## Ni4B2S6O25 (P-3)
r2SCAN+U results
effective density of states in the valence band at 300 K: 7.7e+20 cm^-3
energy offset ΔE to the next same-spin valence band: 0.00 eV
energy distance to the opposite-spin VBM: 0.17 eV

## orthorhombic Y4Ni3Pt (Pmm2, No. 25)
DFT-r2SCAN results
DOS at the Fermi level (SOC included): 0.72 per eV per atom
E_coh (SOC): 5.01 eV atom⁻¹

## monoclinic Cs2H4TeO6 (C2/c, No. 15)
r2SCAN + spin-orbit coupling results
r²SCAN energy gap with spin-orbit interaction: 3.68 eV

## tetragonal NaInPo2 (I4/mcm, No. 140)
r2SCAN+rVV10 results
theoretical minimum direct band gap: 0.65 eV
theoretical band gap with SOC: 0.12 eV